Relaxed structures from a DFT study of one Na atom on free-standing pristine monolayer 1H-WSe2, at 6% biaxial tension

They can include metastable forms and reference structures, such as a clean host or a free molecule. Learned potentials proposed many of the starting structures, and made any amorphous part.

A slab (NaSe54W27, net moment 1 μB), relaxed in r2SCAN+rVV10:
82
Lattice="15.7371 9.0858 0 -15.7371 9.0858 0 0 0 17" pbc="T T F"
Se -1.76 1.016 5.909
Se 1.758 1.016 5.909
Se -7.002 4.043 5.893
Se -3.508 4.043 5.896
Se -0.001 4.042 5.895
Se 3.506 4.043 5.896
Se 7 4.043 5.894
Se -12.238 7.065 5.896
Se -8.745 7.07 5.892
Se -5.251 7.069 5.891
Se -1.752 7.064 5.893
Se 1.75 7.064 5.893
Se 5.248 7.069 5.891
Se 8.743 7.07 5.893
Se 12.235 7.065 5.897
Se -10.482 10.101 5.895
Se -6.992 10.098 5.892
Se -3.499 10.091 5.891
Se -0.001 10.087 5.893
Se 3.496 10.091 5.891
Se 6.99 10.098 5.892
Se 10.48 10.101 5.895
Se -5.243 13.124 5.894
Se -1.749 13.112 5.894
Se 1.746 13.112 5.894
Se 5.241 13.123 5.893
Se -0.001 16.139 5.91
W -3.523 2.033 7.498
W -0.001 2.034 7.494
W 3.521 2.033 7.498
W -1.754 5.048 7.494
W 1.752 5.048 7.494
W -8.749 5.052 7.491
W -5.255 5.055 7.493
W 5.253 5.054 7.493
W 8.746 5.051 7.492
W -13.979 8.07 7.494
W -10.487 8.08 7.494
W -6.996 8.079 7.491
W -3.501 8.074 7.491
W -0.001 8.072 7.491
W 3.499 8.074 7.491
W 6.993 8.079 7.491
W 10.485 8.08 7.494
W 13.976 8.071 7.494
W -8.735 11.11 7.493
W -5.244 11.103 7.491
W -1.75 11.095 7.493
W 1.749 11.095 7.493
W 5.242 11.103 7.491
W 8.733 11.11 7.493
W -3.494 14.127 7.494
W -0.001 14.102 7.498
W 3.492 14.127 7.493
Se -1.769 1.022 9.08
Se 1.767 1.021 9.079
Se -7.004 4.044 9.091
Se -0.001 4.049 9.093
Se 7.002 4.044 9.091
Se -3.511 4.052 9.093
Se 3.509 4.052 9.093
Se -12.232 7.061 9.09
Se -8.742 7.069 9.091
Se -5.251 7.071 9.091
Se -1.752 7.067 9.09
Se 1.75 7.067 9.09
Se 5.249 7.071 9.091
Se 8.74 7.069 9.091
Se 12.23 7.062 9.091
Se -10.474 10.099 9.093
Se -6.99 10.097 9.09
Se -3.5 10.089 9.09
Se -0.001 10.086 9.091
Se 3.498 10.089 9.09
Se 6.987 10.097 9.09
Se 10.472 10.099 9.093
Se -5.245 13.121 9.09
Se -1.754 13.105 9.094
Se 1.753 13.105 9.094
Se 5.243 13.121 9.089
Se -0.001 16.128 9.078
Na -0.002 18.168 11.109

A slab (NaSe54W27, net moment 1 μB), relaxed in r2SCAN+rVV10:
82
Lattice="15.7371 9.0858 0 -15.7371 9.0858 0 0 0 17" pbc="T T F"
Se -6.98 4.029 5.901
Se -3.489 4.034 5.902
Se 0.02 4.033 5.919
Se 3.531 4.033 5.903
Se -8.726 7.057 5.901
Se -5.232 7.057 5.901
Se -1.735 7.058 5.9
Se 1.775 7.058 5.902
Se 5.273 7.058 5.901
Se 8.767 7.056 5.9
Se -13.962 10.08 5.919
Se -10.465 10.087 5.9
Se -6.973 10.084 5.898
Se -3.479 10.083 5.899
Se 0.02 10.079 5.9
Se 3.519 10.083 5.898
Se 7.014 10.084 5.898
Se 10.506 10.087 5.902
Se 14.003 10.079 5.919
Se -8.717 13.116 5.901
Se -5.225 13.11 5.898
Se -1.728 13.105 5.901
Se 1.768 13.104 5.901
Se 5.265 13.11 5.898
Se -3.477 16.133 5.9
Se 0.019 16.126 5.903
Se 3.517 16.133 5.902
W -3.497 2.02 7.503
W 0.02 2.007 7.504
W -5.236 5.04 7.504
W -1.75 5.049 7.503
W 1.791 5.046 7.503
W 5.276 5.042 7.504
W -10.472 8.067 7.499
W -6.978 8.068 7.499
W -3.482 8.068 7.5
W 0.018 8.062 7.499
W 3.524 8.069 7.499
W 7.019 8.068 7.499
W 10.515 8.064 7.499
W -12.197 11.105 7.503
W -8.716 11.095 7.5
W -5.226 11.093 7.498
W -1.73 11.088 7.499
W 1.77 11.087 7.499
W 5.266 11.092 7.498
W 8.756 11.095 7.499
W -6.969 14.122 7.499
W -3.478 14.114 7.499
W 0.021 14.109 7.503
W 3.518 14.113 7.5
W 7.009 14.123 7.499
W -1.729 17.125 7.503
W 1.767 17.126 7.503
Se -3.493 4.035 9.103
Se 3.534 4.035 9.103
Se 0.02 4.057 9.085
Se -8.726 7.056 9.097
Se -5.233 7.061 9.099
Se -1.737 7.066 9.099
Se 1.777 7.066 9.097
Se 5.274 7.062 9.099
Se 8.767 7.056 9.097
Se -13.941 10.068 9.085
Se -10.457 10.085 9.099
Se -6.972 10.085 9.098
Se -3.48 10.084 9.098
Se 0.02 10.079 9.097
Se 3.52 10.084 9.098
Se 7.012 10.085 9.098
Se 10.498 10.084 9.097
Se 13.982 10.067 9.085
Se -8.713 13.115 9.099
Se -5.226 13.109 9.098
Se -1.731 13.102 9.099
Se 1.771 13.101 9.099
Se 5.266 13.108 9.098
Se 8.753 13.114 9.099
Se -3.483 16.127 9.099
Se 0.019 16.122 9.103
Se 3.523 16.128 9.097
Na 0.02 2.008 11.102

A slab (NaSe54W27, net moment 1 μB), relaxed in r2SCAN+rVV10:
82
Lattice="15.7371 9.0858 0 -15.7371 9.0858 0 0 0 17" pbc="T T F"
Se 3.481 4.274 6.003
Se -8.548 6.937 6.002
Se 1.769 1.244 6.075
Se -3.47 4.006 6.092
Se -0.024 4.152 6.071
Se -12.03 6.97 6.074
Se -5.206 7.027 6.081
Se 8.688 7.022 6.078
Se 12.126 7 6.101
Se -1.762 7.105 6.077
Se 5.231 7.121 6.081
Se 1.716 7.164 6.082
Se -10.639 10.012 6.124
Se 10.511 10.045 6.093
Se 14.002 10.033 6.134
Se -7.06 10.063 6.084
Se -3.564 10.07 6.078
Se -0.036 10.137 6.092
Se 3.482 10.135 6.09
Se 7.021 10.066 6.076
Se 5.332 13.048 6.069
Se 8.811 13.048 6.081
Se -8.804 13.084 6.085
Se -5.331 13.075 6.089
Se -1.865 13.06 6.101
Se 1.7 13.167 6.131
Se -0.153 16.065 6.242
W -0.053 2.178 7.687
W 3.447 2.424 7.682
W -5.208 5.005 7.687
W 8.666 5.009 7.688
W -1.759 5.103 7.689
W 5.219 5.106 7.684
W 1.74 5.161 7.686
W -10.168 7.832 7.68
W -6.958 8.025 7.683
W 10.41 8.022 7.696
W -3.507 8.07 7.685
W -0.035 8.13 7.689
W 3.479 8.131 7.687
W 6.984 8.072 7.685
W -12.569 8.898 7.664
W 8.772 11.048 7.689
W -8.826 11.057 7.683
W -5.319 11.058 7.688
W -1.838 11.062 7.696
W 1.723 11.131 7.699
W 5.287 11.07 7.686
W 12.25 11.07 7.702
W 3.606 14.009 7.683
W -3.609 14.069 7.708
W -0.166 14.055 7.74
W 7.088 14.07 7.684
W -1.9 17.058 7.741
Se -10.641 10.009 9.231
Se 1.763 1.239 9.272
Se -3.473 4.018 9.291
Se -0.021 4.157 9.303
Se -12.035 6.965 9.269
Se -5.208 7.029 9.288
Se 8.676 7.021 9.299
Se 12.078 6.991 9.324
Se -1.764 7.106 9.297
Se 5.231 7.12 9.288
Se 1.718 7.163 9.292
Se 10.499 10.047 9.297
Se -7.064 10.06 9.283
Se -3.571 10.061 9.299
Se -0.038 10.128 9.296
Se 3.492 10.127 9.29
Se 7.019 10.064 9.296
Se 14.003 10.064 9.284
Se -1.896 13.022 9.323
Se 5.336 13.048 9.3
Se -8.808 13.081 9.284
Se -5.347 13.066 9.299
Se 8.809 13.051 9.291
Se 1.728 13.153 9.282
Se 3.482 4.275 9.363
Se -8.547 6.936 9.362
Se -0.346 15.953 9.433
Na 1.627 17.091 10.998
